Compound  Symmetry  Method  Result  measured
In$_{2}$Sn$_{2}$S$_{5}$  C2/m  r²SCAN+rVV10  elastic constant C$_{44}$ 20.4 GPa; elastic constant C$_{55}$ 21.7 GPa; elastic constant C$_{66}$ 20.9 GPa; elastic constant C$_{15}$ -5.3 GPa; elastic constant C$_{25}$ -1.8 GPa; elastic constant C$_{35}$ -4.3 GPa  -
antifluorite K$_{2}$ReBr$_{6}$  -  r²SCAN+rVV10  mean-field critical temperature 42 K; Θ$_{CW}$ -125 K; bandwidth of the spin-wave dispersion 14 meV; speed of the fastest magnons 11 km s⁻¹  Curie-Weiss temperature = -80 K
CaSc$_{3}$Au$_{4}$  R$\bar{3}$m  r²SCAN  mean Bader effective charge Q$_{B}$ of Ca 1.37 e; mean Bader effective charge Q$_{B}$ of Sc 1.65 e; mean Bader effective charge Q$_{B}$ of Au -1.58 e  -
TaAgZn$_{2}$  P4/mmm  r²SCAN  optical reflectivity R at 450 nm 43 %; optical reflectivity R at 550 nm 51 %; optical reflectivity R at 633 nm 54 %; optical reflectivity R at 650 nm 55 %  -
Ba$_{2}$AmTaO$_{6}$  C2/m  r²SCAN  calculated band gap 0.46 eV  -
Ti$_{4}$MoC$_{4}$  I4/m  r²SCAN  ⟨V$_{Bader}$⟩(Ti) 8.7 Å^3; ⟨V$_{Bader}$⟩(Mo) 16.9 Å^3; ⟨V$_{Bader}$⟩(C) 12.2 Å^3  -
Ce$_{2}$NBr$_{3}$  I4$_{1}$/a  r²SCAN+U  highest spin moment in any atom-centred sphere 0.94 μ_B; energy by which the best altermagnetic configuration is favored over the best non-altermagnetic one 0.0 meV per magnetic atom  -
NbVAu  Cm  r²SCAN  net spin moment 0.00 μB/atom  -